First-principles data

hexagonal Li₄(HF₂)F₃ (P6̄m2) by GGA-PBE -> formation energy per atom -2.68 eV atom⁻¹
orthorhombic KPbF₃ (Cmc2₁) by PBE0 -> net magnetic moment μ 0.00 μB/atom
cubic HfMn₃Rh₄ (Im3̄m) by r2SCAN meta-GGA -> calculated E_gap 0.00 eV
tetragonal LuBiGeWO₈ (I4̄) by r2SCAN meta-GGA -> atomic volume 12.2 Å3/atom
tetragonal Pb₂InBr₄Cl (I4/mcm) by HSE06 hybrid DFT -> calculated min. direct gap 3.29 eV
Zr2BeB3 (Pmma), no spin by r2SCAN meta-GGA -> bulk modulus B 204 GPa
orthorhombic Cs₂Ba(O₂)₂ (Ibam) by r2SCAN meta-GGA -> atomic volume 22.2 Å3/atom
ZnIrF7 (Imma) by r2SCAN meta-GGA -> atomic volume 15.1 Å3/atom